Relaxed structures from a DFT study of an adlayer of acac on Al/Cu-terminated θ-CuAl2(101)

They can include metastable forms and reference structures, such as a clean host or a free molecule. Learned potentials proposed many of the starting structures, and made any amorphous part.

A slab (Al48C30Cu24H42O12), relaxed in rev-vdW-DF2 with the first 30 atoms held:
156
Lattice="12.0884 0 0 -3.0221 11.6434 0 0 0 27.5" pbc="T T F"
Al 3.979 2.763 6
Al 10.023 2.763 6
Al 0.957 6.644 6
Al 7.001 6.644 6
Al -2.065 10.525 6
Al 3.979 10.525 6
Cu 0 1.254 6.348
Cu 6.044 1.254 6.348
Cu 3.022 5.135 6.348
Cu 9.066 5.135 6.348
Cu 0 9.016 6.348
Cu 6.044 9.016 6.348
Al 0.957 3.626 6.696
Al 7.001 3.626 6.696
Al 3.979 7.507 6.696
Al 10.023 7.507 6.696
Al 0.957 11.388 6.696
Al 7.001 11.388 6.696
Al 2.065 1.235 7.896
Al 8.11 1.235 7.896
Al -0.957 5.116 7.896
Al 5.088 5.116 7.896
Al 2.065 8.997 7.896
Al 8.11 8.997 7.896
Cu 3.022 3.607 8.244
Cu 9.066 3.607 8.244
Cu 0 7.488 8.244
Cu 6.044 7.488 8.244
Cu 3.022 11.369 8.244
Cu 9.066 11.369 8.244
Al 5.02 2.063 8.579
Al 11.102 2.091 8.616
Al 8.042 5.945 8.579
Al 2.035 5.972 8.616
Al -1.025 9.826 8.579
Al 5.058 9.853 8.617
Al 6.984 3.558 9.574
Al 10.006 7.44 9.574
Al 0.939 11.321 9.574
Al 0.96 3.597 9.699
Al 3.982 7.478 9.699
Al 7.004 11.359 9.699
Cu 2.937 2.047 10.178
Cu 9.013 2.089 10.192
Cu 5.959 5.928 10.178
Cu -0.053 5.97 10.192
Cu 8.981 9.809 10.178
Cu 2.969 9.851 10.191
Al 0.908 0.489 10.497
Al 3.93 4.37 10.497
Al 6.952 8.251 10.497
Al 6.979 0.648 10.562
Al 10.001 4.529 10.561
Al 0.935 8.411 10.562
Al 11.116 2.043 11.598
Al 2.05 5.925 11.598
Al 5.072 9.806 11.598
Cu 3.026 0.206 11.764
Cu 6.048 4.087 11.764
Cu 9.07 7.968 11.764
Cu 9.194 0.408 11.947
Al 4.794 2.025 11.864
Cu 0.128 4.289 11.946
Al 7.816 5.906 11.864
Cu 3.15 8.17 11.947
Al -1.25 9.787 11.864
Al 8.23 3.127 12.339
Al -0.837 7.008 12.34
Al 2.186 10.889 12.34
Al 1.724 2.483 12.543
Al 4.746 6.364 12.543
Al 7.767 10.245 12.543
O 3.497 2.525 13.403
O 6.519 6.406 13.403
O -2.548 10.287 13.403
O 8.481 3.085 14.107
O -0.586 6.965 14.107
O 2.436 10.847 14.107
O 1.025 1.813 14.16
H 10.941 3.79 14.185
O 4.047 5.694 14.16
H 1.874 7.671 14.184
O 7.069 9.575 14.161
H 4.896 11.552 14.184
H 5.633 3.57 14.527
H 8.655 7.451 14.526
H -0.412 11.332 14.527
H 5.805 1.837 14.702
C 3.778 2.518 14.7
H 8.826 5.718 14.703
C 6.8 6.4 14.7
H -0.24 9.599 14.702
C -2.267 10.28 14.7
C 5.205 2.698 15.048
C 8.227 6.579 15.048
C -0.839 10.46 15.048
C 9.141 3.386 15.207
C 10.459 3.775 15.171
C 0.074 7.266 15.208
C 1.392 7.656 15.171
C 3.096 11.148 15.208
C 4.414 11.537 15.17
C 1.483 1.903 15.359
C 4.505 5.785 15.359
C 7.527 9.666 15.36
C 2.808 2.287 15.65
C 5.83 6.168 15.65
C 8.852 10.049 15.65
O 9.506 0.569 15.992
O 0.44 4.45 15.994
O 3.461 8.331 15.994
H 5.338 2.798 16.133
H 8.36 6.68 16.133
H -0.706 10.56 16.133
C 8.32 0.268 16.242
H 11.653 1.355 16.19
H 7.431 2.673 16.229
C -0.746 4.149 16.243
H 2.586 5.236 16.19
H -1.635 6.553 16.229
C 2.276 8.03 16.243
H 5.608 9.117 16.19
H 1.387 10.436 16.23
C 8.274 3.337 16.434
C -0.793 7.217 16.434
C 2.23 11.098 16.435
C 0.61 1.478 16.497
C 3.632 5.359 16.497
C 6.654 9.24 16.497
H 4.845 0.456 16.654
H 3.1 2.321 16.7
H 7.866 4.338 16.652
H 6.122 6.202 16.7
H -1.201 8.218 16.653
H 9.143 10.083 16.7
H 0.975 0.518 16.894
H 3.997 4.399 16.894
H 7.018 8.281 16.894
H 0.699 2.206 17.313
H 8.802 2.974 17.317
H 3.721 6.087 17.314
H -0.264 6.854 17.317
H 6.743 9.969 17.314
H 2.759 10.735 17.317
C 7.893 0.292 17.707
C 10.915 4.172 17.708
C 1.849 8.053 17.708
H 7.003 0.911 17.885
H 10.025 4.792 17.886
H 0.958 8.673 17.886
H 10.686 3.154 18.06
H 1.619 7.035 18.06
H 4.642 10.917 18.06
H 8.733 0.686 18.294
H -0.333 4.565 18.295
H 2.688 8.447 18.295

A slab (Al48C30Cu24H42O12), relaxed in rev-vdW-DF2 with the first 30 atoms held:
156
Lattice="12.0884 0 0 -3.0221 11.6434 0 0 0 27.5" pbc="T T F"
Al 3.979 2.763 6
Al 10.023 2.763 6
Al 0.957 6.644 6
Al 7.001 6.644 6
Al -2.065 10.525 6
Al 3.979 10.525 6
Cu 0 1.254 6.348
Cu 6.044 1.254 6.348
Cu 3.022 5.135 6.348
Cu 9.066 5.135 6.348
Cu 0 9.016 6.348
Cu 6.044 9.016 6.348
Al 0.957 3.626 6.696
Al 7.001 3.626 6.696
Al 3.979 7.507 6.696
Al 10.023 7.507 6.696
Al 0.957 11.388 6.696
Al 7.001 11.388 6.696
Al 2.065 1.235 7.896
Al 8.11 1.235 7.896
Al -0.957 5.116 7.896
Al 5.088 5.116 7.896
Al 2.065 8.997 7.896
Al 8.11 8.997 7.896
Cu 3.022 3.607 8.244
Cu 9.066 3.607 8.244
Cu 0 7.488 8.244
Cu 6.044 7.488 8.244
Cu 3.022 11.369 8.244
Cu 9.066 11.369 8.244
Al 5.045 2.094 8.573
Al 11.073 2.066 8.566
Al 1.995 5.926 8.587
Al 8.113 6 8.611
Al 5.023 9.813 8.575
Al -0.972 9.851 8.577
Al 7.025 3.579 9.64
Al 3.946 7.434 9.616
Al 7.014 11.318 9.617
Al 0.921 3.57 9.673
Al 0.946 11.371 9.698
Al 10.054 7.496 9.774
Cu 5.987 5.938 10.136
Cu 9.035 9.846 10.121
Cu 2.907 2.091 10.174
Cu 2.953 9.819 10.183
Cu 9.06 2.023 10.259
Cu -0.03 5.92 10.264
Al 7.046 0.428 10.443
Al 7.002 8.329 10.422
Al 10.076 4.266 10.53
Al 3.893 4.469 10.55
Al 0.776 0.62 10.624
Al 0.981 8.137 10.554
Al 5.045 1.976 11.424
Al 8.033 5.85 11.522
Al -1.023 9.799 11.511
Al 5.05 9.669 11.676
Cu 9.155 0.166 11.827
Cu 6.086 4.247 11.845
Cu 3.012 0.454 11.914
Cu 3.072 8.106 11.865
Cu 9 8.209 11.928
Cu 0.065 4.233 11.977
Al 10.982 2.025 12.052
Al 2.138 5.783 12.12
Al 7.615 2.419 12.288
Al -1.571 6.29 12.344
Al 5.116 6.865 12.292
Al 1.504 10.181 12.303
Al 1.788 2.642 12.664
H 6.441 0.058 13.217
H 0.501 7.1 13.461
O 8.051 9.182 13.65
Al 7.619 11.043 13.552
H 4.323 3.978 13.799
O 10.597 1.516 13.916
H 4.669 2.238 13.916
O 2.507 5.78 14.013
O 5.547 6.441 14.004
O -2.691 11.433 14.01
O 7.722 1.995 14.075
O 1.813 10.023 14.129
O 10.326 6.475 14.195
C 6.38 0.11 14.31
O 2.091 2.781 14.489
C 4.444 3.144 14.511
H -0.606 3.888 14.522
C 0.493 6.773 14.511
H 3.511 8.097 14.488
H 2.852 0.124 14.733
H 7.804 6.823 14.839
C 8.616 8.813 14.79
C 7.098 1.174 14.865
H 9.738 3.933 14.905
C 1.681 6.157 14.93
C -2.036 10.79 14.917
C 2.52 10.805 14.896
C -0.774 6.555 15.039
H 4.965 8.941 15.033
C 10.639 2.036 15.113
C 3.164 2.912 15.233
H 5.298 3.366 15.157
C 10.709 3.503 15.216
C 5.108 6.816 15.183
O 6.843 10.867 15.227
C 4.304 8.081 15.253
C -2.429 9.526 15.366
C 7.998 7.681 15.494
C -0.885 11.492 15.53
O 7.188 4.663 15.774
H 7.027 8.053 15.855
H 1.774 0.785 15.972
H 10.936 3.794 16.243
H -1.936 9.115 16.245
C 10.542 1.247 16.268
C 7.168 1.499 16.326
C 2.005 5.832 16.348
H 3.869 8.221 16.251
H -0.389 10.873 16.285
C 7.114 11.561 16.29
H 3.072 5.609 16.439
C 5.431 6.175 16.366
H 8.577 7.368 16.367
C 2.342 10.596 16.373
H 7.735 2.427 16.455
C -1.098 6.353 16.491
H 1.756 9.682 16.536
C 3.202 2.802 16.619
H 1.456 4.922 16.645
C 6.439 5.175 16.621
H 9.983 5.939 16.598
H 6.153 1.643 16.732
H 1.805 11.447 16.822
H 7.635 0.685 16.898
H 3.309 10.509 16.888
H -0.384 5.679 16.976
H 1.722 6.65 17.026
H -1.036 7.315 17.026
H 4.202 2.875 17.051
H 10.716 1.752 17.217
O 0.912 2.774 17.266
H 4.961 6.595 17.259
C 2.121 2.668 17.553
H 5.936 10.33 17.592
C 6.915 10.836 17.59
H 7.678 10.044 17.674
C 6.608 4.808 18.096
H 7.307 3.97 18.2
H 6.995 11.502 18.457
H 5.641 4.55 18.558
H 7.007 5.672 18.653
C 2.5 2.384 19.003
H 2.269 1.329 19.223
H 3.564 2.555 19.217
H 1.88 2.997 19.671

A slab (Al48C35Cu24H49O14), relaxed in rev-vdW-DF2 with the first 30 atoms held:
170
Lattice="12.0884 0 0 -3.0221 11.6434 0 0 0 27.5" pbc="T T F"
Al 3.979 2.763 6
Al 10.023 2.763 6
Al 0.957 6.644 6
Al 7.001 6.644 6
Al -2.065 10.525 6
Al 3.979 10.525 6
Cu 0 1.254 6.348
Cu 6.044 1.254 6.348
Cu 3.022 5.135 6.348
Cu 9.066 5.135 6.348
Cu 0 9.016 6.348
Cu 6.044 9.016 6.348
Al 0.957 3.626 6.696
Al 7.001 3.626 6.696
Al 3.979 7.507 6.696
Al 10.023 7.507 6.696
Al 0.957 11.388 6.696
Al 7.001 11.388 6.696
Al 2.065 1.235 7.896
Al 8.11 1.235 7.896
Al -0.957 5.116 7.896
Al 5.088 5.116 7.896
Al 2.065 8.997 7.896
Al 8.11 8.997 7.896
Cu 3.022 3.607 8.244
Cu 9.066 3.607 8.244
Cu 0 7.488 8.244
Cu 6.044 7.488 8.244
Cu 3.022 11.369 8.244
Cu 9.066 11.369 8.244
Al 11.033 2.044 8.539
Al 2.094 5.992 8.548
Al -0.938 9.871 8.547
Al 5.185 2.164 8.597
Al 8.017 5.931 8.631
Al 5.008 9.826 8.603
Al 0.894 3.537 9.615
Al 10.078 7.453 9.741
Al 4.031 7.418 9.822
Al 6.979 11.328 9.839
Al 1.015 11.383 9.787
Cu 3.091 2.022 9.991
Al 7.074 3.592 9.968
Cu 0.037 5.846 10.093
Cu 9.088 9.851 10.118
Al 1.033 0.585 10.322
Cu 9.136 2.067 10.346
Al 10.205 4.37 10.33
Al 3.901 4.535 10.346
Cu 2.924 9.769 10.268
Al 7.141 8.301 10.49
Al 6.95 0.566 10.558
Cu 6.129 5.904 10.57
Al 1.207 7.909 10.639
Al -0.607 9.719 11.354
Al 4.994 2.153 11.522
Al 5.06 9.798 11.527
Al 8.453 6.018 11.598
Cu 1.455 2.581 11.805
Al 1.646 5.157 11.81
Al 11.207 1.714 11.895
Cu 2.882 0.511 12.002
Cu 9.384 8.53 12.035
Cu 8.892 0.422 12.144
Cu 3.223 8.063 12.194
Al 9.016 3.359 12.467
Cu 4.899 4.65 12.528
Al 1.974 10.934 12.549
H -0.758 6.019 12.58
Al 5.498 7.201 12.646
O 11.489 0.282 13.024
Al -2.175 10.844 13.059
H 6.939 1.771 13.225
O 9.022 6.831 13.203
O 10.684 2.857 13.328
Al 3.211 3.084 13.365
H 7.254 9.64 13.443
C -0.819 6.27 13.648
O 2.047 9.423 13.617
C 10.154 0.129 13.737
O 1.444 5.677 13.709
Al 3.365 6.032 13.879
O 5.192 0.274 14.115
O 8.309 3.636 14.12
C 10.054 6.816 14.063
C 7.001 10.362 14.235
C 6.846 1.865 14.314
O 6.061 7.672 14.283
H 2.43 0.705 14.387
C 0.339 6.06 14.385
H 5.965 10.162 14.52
C 10.617 2.376 14.636
C 10.231 1.104 14.841
C 5.86 1.062 14.884
C 7.646 2.83 14.906
H 7.761 5.695 14.919
O -2.115 10.545 14.883
C 2.135 9.507 14.968
H 4.014 10.499 15.022
H 6.085 5.207 15.058
H 4.093 8.741 15.079
H 0.083 9.251 15.076
H 7.643 10.15 15.107
O 2.995 2.924 15.205
H 8.872 8.046 15.334
C 2.03 0.836 15.402
C 9.757 7.403 15.397
H 0.027 3.576 15.515
C 6.864 5.832 15.532
C 6.431 7.246 15.484
C 3.534 9.608 15.458
H 10.495 4.292 15.576
O 3.459 6.404 15.599
C 11.048 3.346 15.667
C 0.974 9.431 15.687
H -1.503 7.978 15.829
C -1.823 11.427 15.794
H 10.104 0.749 15.87
C 0.502 6.166 15.856
C 2.35 2.068 15.956
H 9.522 6.594 16.113
H 0.962 7.131 16.11
H 1.179 5.377 16.21
C 5.467 1.061 16.324
H 4.575 0.438 16.439
C 7.822 3.004 16.383
H 4.577 4.292 16.417
H -0.45 6.098 16.388
H 5.912 9.077 16.373
H 7.04 5.475 16.544
H 3.639 9.635 16.544
H 8.561 3.783 16.588
C 6.348 8.097 16.559
H 5.279 2.064 16.733
H 10.919 2.936 16.679
H 8.17 2.057 16.825
H 6.278 0.636 16.938
H 6.884 3.254 16.901
C 3.678 6.123 16.878
C 0.666 9.469 17.114
C -2.439 11.213 17.14
C 4.312 4.962 17.236
H 9.229 10.202 17.198
H 11.856 0.298 17.288
H 2.507 7.836 17.276
C 2.052 2.504 17.353
H 1.91 3.592 17.39
O -0.447 9.048 17.477
H 1.182 1.992 17.775
C 3.158 7.159 17.829
H 8.45 6.677 17.883
H 2.593 10.244 17.929
H 2.928 2.279 17.987
C 6.634 7.901 17.97
H -1.712 11.341 17.952
C 1.552 10.053 18.2
H 3.974 7.753 18.272
C 4.711 4.473 18.535
C 7.557 6.818 18.507
H 1.104 11.012 18.509
O 5.317 3.381 18.6
H 7.038 5.849 18.576
H 2.582 6.712 18.649
O 6.125 8.687 18.789
H 1.513 9.39 19.074
H 7.861 7.11 19.52
C 4.436 5.215 19.827
H 4.779 6.259 19.796
H 3.355 5.234 20.04
H 4.943 4.684 20.64

A slab (Al48C35Cu24H49O14), relaxed in rev-vdW-DF2 with the first 30 atoms held:
170
Lattice="12.0884 0 0 -3.0221 11.6434 0 0 0 27.5" pbc="T T F"
Al 3.979 2.763 6
Al 10.023 2.763 6
Al 0.957 6.644 6
Al 7.001 6.644 6
Al -2.065 10.525 6
Al 3.979 10.525 6
Cu 0 1.254 6.348
Cu 6.044 1.254 6.348
Cu 3.022 5.135 6.348
Cu 9.066 5.135 6.348
Cu 0 9.016 6.348
Cu 6.044 9.016 6.348
Al 0.957 3.626 6.696
Al 7.001 3.626 6.696
Al 3.979 7.507 6.696
Al 10.023 7.507 6.696
Al 0.957 11.388 6.696
Al 7.001 11.388 6.696
Al 2.065 1.235 7.896
Al 8.11 1.235 7.896
Al -0.957 5.116 7.896
Al 5.088 5.116 7.896
Al 2.065 8.997 7.896
Al 8.11 8.997 7.896
Cu 3.022 3.607 8.244
Cu 9.066 3.607 8.244
Cu 0 7.488 8.244
Cu 6.044 7.488 8.244
Cu 3.022 11.369 8.244
Cu 9.066 11.369 8.244
Al 11.124 2.124 8.531
Al 2.041 6.029 8.516
Al 4.906 9.773 8.529
Al -0.955 9.853 8.532
Al 5.023 2.063 8.581
Al 8.07 5.958 8.625
Al 10.047 7.425 9.544
Al 6.895 11.275 9.573
Al 6.986 3.592 9.719
Al 1.046 3.829 9.693
Al 3.991 7.371 9.713
Al 0.983 11.376 9.938
Cu 8.917 9.654 10.123
Cu 9.023 1.924 10.181
Cu 2.83 2.009 10.225
Al 4.062 4.406 10.318
Cu 0.014 5.943 10.268
Cu 6.191 6.054 10.288
Al 1.218 8.039 10.438
Al 1.214 0.107 10.542
Al 6.92 0.528 10.533
Al 10.325 4.151 10.483
Al 6.5 8.694 10.524
Cu 3.035 9.821 10.472
Cu -0.049 2.153 10.912
Cu -0.833 9.518 11.091
Al 4.904 2.084 11.533
Cu 8.396 7.482 11.526
Al 10.439 0.838 11.992
Cu 6.035 4.246 12.011
Al 1.817 5.645 12.006
Cu 4.2 6.127 11.998
Cu 5.244 10.481 11.99
Al 8.406 5.074 12.119
Al -1.228 7.148 12.073
Al 3.751 8.418 12.353
Al 1.172 9.896 12.39
Al 7.711 2.383 12.453
Al 1.78 2.764 12.505
Al 9.196 9.685 12.577
O 7.886 10.996 12.922
H -1.015 4.886 12.952
Al 6.258 6.478 13.113
H 5.875 0.288 13.206
O 9.466 1.817 13.238
Al 3.963 4.085 13.391
H 1.248 0.182 13.474
H 7.178 8.615 13.512
O 2.317 8.873 13.607
C 6.571 10.668 13.644
C -1.008 5.595 13.806
O 1.343 5.619 13.827
O 0.638 10.927 13.783
O 8.778 5.212 13.974
O 7.131 2.184 14.208
C 5.596 0.465 14.252
O 1.156 2.514 14.274
C 6.781 9.324 14.263
O -2.315 9.574 14.322
C 0.99 0.216 14.538
C 0.246 5.596 14.496
C 9.842 5.739 14.478
C 9.511 1.353 14.552
H 5.848 8.913 14.628
C 9.46 0.025 14.744
C 1.363 11.573 14.656
C 6.384 1.419 14.916
O 6.285 6.601 14.874
C 2.334 8.857 14.979
C 0.928 1.501 15.065
H 4.315 8.191 15.129
H 0.266 8.52 15.077
H 7.494 9.332 15.103
C -2.267 10.615 15.117
O 4.046 3.876 15.166
H 4.127 9.969 15.17
H 3.174 6.232 15.288
H 10.641 2.943 15.377
H 8.897 3.185 15.465
H 6.925 4.347 15.55
H 8.862 7.315 15.481
C 3.701 9.016 15.527
C 9.685 2.428 15.563
C 9.681 6.609 15.676
C 1.176 8.68 15.667
H 6.451 11.3 15.778
H -1.506 7.174 15.931
C 3.772 0.15 15.998
H 3.32 1.151 16.011
C 0.335 5.373 15.969
C 6.58 6.361 16.145
H 1.193 4.722 16.168
H -0.032 11.055 16.182
C 3.613 4.416 16.304
C 3.432 5.9 16.302
C 6.435 1.625 16.399
H -0.577 4.904 16.356
C 0.623 1.799 16.503
C 6.847 4.921 16.478
H 0.474 6.31 16.525
H 9.694 2.023 16.584
H 0.431 2.863 16.646
H 9.389 6.014 16.555
H 4.365 6.393 16.604
H 6.273 8.378 16.642
H 3.762 8.971 16.614
C -2.5 10.319 16.564
H 7.33 2.198 16.657
H 4.507 0.106 16.806
H 5.56 2.19 16.751
H -2.185 9.293 16.785
H 8.506 10.391 16.785
H 6.461 0.664 16.931
H -0.239 1.22 16.853
H 2.653 6.228 16.993
C 6.53 7.398 17.043
H 6.02 4.509 17.077
H 7.762 4.79 17.071
C 0.937 8.672 17.111
H 1.471 1.535 17.156
H 3.54 2.53 17.208
H -1.983 11.004 17.244
C 3.391 3.595 17.379
O -0.172 8.283 17.512
H 2.496 10.027 17.863
C 1.944 9.123 18.151
H 2.688 8.333 18.345
C 6.669 7.436 18.49
C 2.887 3.85 18.721
H 1.871 5.749 18.947
H 8.079 5.862 18.995
H 3.643 5.882 19.06
O 6.432 8.502 19.076
H 1.398 9.306 19.084
H 6.381 5.387 19.174
C 2.783 5.246 19.312
C 7.085 6.224 19.302
O 2.54 2.881 19.41
H 2.697 5.149 20.401
H 7.119 6.51 20.359

A slab (Al48C35Cu24H49O14), relaxed in rev-vdW-DF2 with the first 30 atoms held:
170
Lattice="12.0884 0 0 -3.0221 11.6434 0 0 0 27.5" pbc="T T F"
Al 3.979 2.763 6
Al 10.023 2.763 6
Al 0.957 6.644 6
Al 7.001 6.644 6
Al -2.065 10.525 6
Al 3.979 10.525 6
Cu 0 1.254 6.348
Cu 6.044 1.254 6.348
Cu 3.022 5.135 6.348
Cu 9.066 5.135 6.348
Cu 0 9.016 6.348
Cu 6.044 9.016 6.348
Al 0.957 3.626 6.696
Al 7.001 3.626 6.696
Al 3.979 7.507 6.696
Al 10.023 7.507 6.696
Al 0.957 11.388 6.696
Al 7.001 11.388 6.696
Al 2.065 1.235 7.896
Al 8.11 1.235 7.896
Al -0.957 5.116 7.896
Al 5.088 5.116 7.896
Al 2.065 8.997 7.896
Al 8.11 8.997 7.896
Cu 3.022 3.607 8.244
Cu 9.066 3.607 8.244
Cu 0 7.488 8.244
Cu 6.044 7.488 8.244
Cu 3.022 11.369 8.244
Cu 9.066 11.369 8.244
Al 10.999 1.973 8.522
Al 2.05 6.044 8.528
Al 5.107 2.162 8.562
Al 7.965 5.886 8.564
Al 4.984 9.833 8.608
Al -0.936 9.874 8.593
Al 0.974 3.673 9.436
Al 9.946 7.401 9.581
Al 3.979 7.451 9.774
Al 6.929 11.342 9.825
Al 0.977 11.421 9.883
Al 7.138 3.584 9.952
Cu 9.002 9.873 10.099
Cu 3.019 2.056 10.174
Cu -0.083 5.886 10.156
Al 3.809 4.601 10.301
Cu 2.846 9.782 10.314
Al 10.626 3.891 10.368
Cu 6.014 5.849 10.405
Al 6.919 8.402 10.436
Al 1.232 0.367 10.53
Al 6.986 0.473 10.52
Cu 9.099 2.024 10.538
Al 1.054 8.084 10.492
Cu -0.749 9.742 11.243
Al 5.183 2.243 11.313
Al 8.239 5.963 11.465
Cu 1.021 2.648 11.56
Al 4.893 9.684 11.628
Al 1.799 5.638 11.707
Cu 8.949 8.218 11.754
Al 11.129 1.442 12.098
Al -1.013 7.218 12.074
Cu 3.125 7.882 12.132
Cu 8.841 0.206 12.229
Cu 4.993 4.577 12.412
Al 1.373 10.188 12.465
Al 5.482 7.096 12.583
Al 9.008 3.207 12.73
H -0.358 4.709 12.669
Al 3.051 3.112 12.806
Al -2.521 10.264 12.829
O 9.165 5.072 12.87
H 6.627 1.246 13.039
O 8.366 11.602 13.127
C 10.193 5.917 13.543
H 7.081 9.329 13.52
O 10.552 2.546 13.582
C -0.582 5.304 13.567
O 1.567 11.573 13.644
H 2.012 0.543 13.683
O 1.719 5.41 13.678
O 1.785 8.932 13.729
Al 3.516 5.814 13.929
C 7.028 11.46 13.862
C 6.413 1.286 14.112
O 7.983 2.979 14.193
O 5.997 7.36 14.289
C 6.919 10.043 14.341
C 0.509 5.542 14.357
C 5.293 0.572 14.531
H 7.491 5.253 14.49
H 8.755 7.217 14.483
O 2.756 2.738 14.604
O -2.001 10.088 14.578
C 9.668 6.662 14.738
H 5.913 9.862 14.731
H 3.812 10.245 14.667
C 1.775 0.629 14.751
C 7.217 2.162 14.844
C 10.422 2.043 14.874
C 10.109 0.745 15.009
C 2.027 9.153 15.045
H 5.915 4.81 15.115
H -1.683 7.411 15.065
H 4.061 8.551 15.089
H 7.641 9.808 15.145
C 2.121 1.85 15.322
C 6.819 5.404 15.339
C 3.459 9.44 15.335
C -1.736 11.107 15.348
C 6.443 6.836 15.432
H 0.038 8.732 15.417
H 9.456 6.003 15.598
O 3.578 6.172 15.649
H 9.945 3.891 15.844
C 0.587 5.868 15.8
C 4.828 0.556 15.947
H -0.438 3.448 15.904
C 0.974 9.025 15.904
H 9.958 0.341 16.017
C 10.634 3.038 15.956
H 1.177 6.77 15.993
H 0.908 11.589 16.039
H 7.278 5.008 16.245
H -0.407 5.997 16.241
H 4.649 1.565 16.34
C 7.28 2.246 16.336
H 4.315 3.863 16.31
H 1.091 5.044 16.335
H 3.665 9.722 16.372
H 6.032 8.62 16.453
H 5.609 0.135 16.595
H 8.081 2.927 16.636
C 6.448 7.617 16.558
C 1.85 2.221 16.745
H 7.478 1.25 16.764
H 6.336 2.586 16.787
C -1.988 10.873 16.802
H 10.483 2.58 16.944
H 1.865 3.311 16.852
C 3.767 5.79 16.904
H -2.023 9.795 16.999
H 0.896 1.818 17.1
H 9.119 11.304 17.071
C 4.175 4.51 17.181
H 2.653 1.836 17.397
H 3.52 7.828 17.421
C 0.837 9.028 17.364
H -1.235 11.335 17.453
H 8.529 5.986 17.725
O -0.148 8.446 17.841
C 3.441 6.853 17.908
C 6.828 7.343 17.935
H 2.786 9.893 17.994
H 7.034 5.209 18.305
H 2.404 6.73 18.265
C 1.75 9.765 18.323
O 4.746 2.635 18.417
C 4.399 3.835 18.44
C 7.64 6.128 18.358
H 1.331 10.773 18.486
H 4.108 6.852 18.774
O 6.49 8.153 18.812
H 1.736 9.246 19.29
H 7.957 6.279 19.397
C 4.213 4.5 19.787
H 3.211 4.941 19.89
H 4.941 5.313 19.936
H 4.362 3.743 20.565
